crystal; space group; method; largest spin moment on one atom [μB]
Ag2FeGeO4; Pc; PBE+U; 3.720
NaNiCrF6; P42nm; r²SCAN; 2.900